According to PET-OMat-S (machine-learned potential), a neutral Ir-on-Hf antisite in ScHfIrRh in F-43m (32-atom cell, from the pure elements) has a defect formation energy of 1.77 eV.
At the DFT (PBEsol) level, neutral Se on the S site (SeS) (site 1 of 9) in a sheet of W2Mo3S9Se (30-atom simulation cell, with respect to the elemental phases) shows a defect formation energy of 0.43 eV.
According to r2SCAN+SOC, a neutral Sc-on-Ag antisite in ScZrIrAg in F-43m (32-atom cell, from the pure elements) has a defect formation energy of 0.62 eV.
According to TPSS, a neutral N vacancy (Vac(N)) (next to 5 Mo and 1 V) in orthorhombic Ti2VMo5N4 in No. 25 (24-atom simulation cell, with respect to the elemental phases) (remark: doubtful: it includes the strain energy of another functional's geometry) has a defect formation energy of 1.21 eV.
According to hybrid DFT (HSE06), a neutral O vacancy (next to 1 Mn, 1 Sb and 1 Sn) in MnSnSb2O8 in Cmmm (24-atom cell, from the pure elements) (remark: not the ground state; doubtful: it includes the strain energy of another functional's geometry) has a defect formation energy of 3.43 eV.
At the hybrid DFT (HSE06) level, a neutral H interstitial defect (H(i)) in tetragonal Sr2Au3Al4Sb in No. 115 (30-atom simulation cell, with respect to the elemental phases) (remark: doubtful: it includes the strain energy of another functional's geometry) shows a defect formation energy of 0.15 eV.
At the MACE-MPA-0 (machine-learned potential) level, a neutral Te vacancy in AgInTe2 in P-4m2 (32-atom cell, from the pure elements) shows a defect formation energy of 1.88 eV.
According to MACE-MPA-0 (machine-learned potential), a neutral O vacancy (VO) (next to 2 Rh) in tetragonal Ba4RhO6 in No. 139 (33-atom simulation cell, with respect to the elemental phases) has a defect formation energy of 2.34 eV.
According to vdW-DF2, a neutral S vacancy (VS) (site 3 of 6) in monoclinic Hf5S6Se2Te2 in No. 8 (30-atom simulation cell, with respect to the elemental phases) (remark: doubtful: it includes the strain energy of another functional's geometry) has a defect formation energy of 4.10 eV.
At the DFT (r2SCAN) level, a neutral Al vacancy in Ta4Mn5Al in P4/mmm (40-atom cell, from the pure elements) (remark: doubtful: the reference from which the result counts may be unsound) shows a defect formation energy of 2.14 eV.
According to DFT (r2SCAN), a neutral C interstitial defect (C(i)) in AlB2-type molybdenum diboride (supercell of 24 atoms, under molybdenum-rich conditions) has a defect formation energy of 4.59 eV.
At the DFT (PBEsol) level, a neutral Pb vacancy (next to 2 S and 4 Se) in Pb7S3Se4 in C2/m (28-atom cell, from the pure elements) (remark: doubtful: it relaxed to a cell whose proportions differ from the given one's by over 8%) shows a defect formation energy of 2.16 eV.
At the hybrid DFT (HSE06) level, a neutral Pt vacancy (VPt) (site 5 of 5) in tetragonal Mg3WPt12 in No. 123 (32-atom simulation cell, with respect to the elemental phases) (remark: doubtful: it includes the strain energy of another functional's geometry) shows a defect formation energy of 1.91 eV.
According to optB88-vdW, neutral P on the Ge site (PGe) in tetragonal MgGeP2 (magnesium germanium phosphide) in No. 115 (32-atom simulation cell, with respect to the elemental phases) (remark: doubtful: it includes the strain energy of another functional's geometry) has a defect formation energy of 0.89 eV.
According to SevenNet-l3i5 (machine-learned potential), a neutral Zn-on-Al antisite (site 1 of 3) in Ba2MgZn3Al4 in P-4m2 (30-atom cell, from the pure elements) has a defect formation energy of 0.13 eV.
At the DFT (r2SCAN) level, a neutral Sc vacancy (next to 3 Si and 3 Te) in Sc8Si3Te4Se in R-3m (32-atom cell, from the pure elements) shows a defect formation energy of 3.81 eV.
At the DFT (r2SCAN) level, neutral Sc on the Rh site (ScRh) (4-fold site) in tetragonal Sc2Rh5CuB2 in No. 127 (40-atom simulation cell, with respect to the elemental phases) shows a defect formation energy of 1.76 eV.
At the hybrid DFT (HSE06) level, a neutral Pd interstitial (Pd(i)) in tetragonal LaY2Pd9 in No. 123 (24-atom simulation cell, with respect to the elemental phases) (remark: doubtful: it includes the strain energy of another functional's geometry) shows a defect formation energy of 1.83 eV.
At the DFT (r2SCAN) level, neutral Pt on the Si site (PtSi) (site 1 of 3) in tetragonal Y2CrPt3Si4 in No. 115 (30-atom simulation cell, with respect to the elemental phases) shows a defect formation energy of 0.91 eV.
At the hybrid DFT (HSE06) level, a neutral S vacancy (next to 3 Cd and 1 Zn) in CdZn3S2Te2 in P3m1 (32-atom cell, from the pure elements) (remark: doubtful: it includes the strain energy of another functional's geometry) shows a defect formation energy of 3.21 eV.
At the r2SCAN+SOC level, neutral As on the Al site (AsAl) (site 4 of 4) in orthorhombic Al6AsSb5 in No. 25 (48-atom simulation cell, with respect to the elemental phases) (remark: doubtful: it includes the strain energy of another functional's geometry) shows a defect formation energy of 1.74 eV.
According to DFT (PBEsol), a neutral Ti vacancy (VTi) in orthorhombic ZrTi2N in No. 65 (36-atom simulation cell, with respect to the elemental phases) has a defect formation energy of 3.99 eV.
At the DFT (LDA) level, a neutral He interstitial defect (He(i)) in D019 titanium trialuminide (supercell of 48 atoms, under aluminum-rich conditions) (remark: doubtful: it includes the strain energy of another functional's geometry) shows a defect formation energy of 2.75 eV.
According to MS0, a neutral Ag vacancy (VAg) in triclinic AgHg2I5 in No. 1 (32-atom simulation cell, with respect to the elemental phases) (remark: doubtful: it includes the strain energy of another functional's geometry) has a defect formation energy of 1.05 eV.